{"compound": "Pb2HfSnO6", "space_group": "Pmm2", "system": "-2% biaxial strain in the (010) plane", "method": "r2SCAN", "volume [Å³/atom]": 13.6}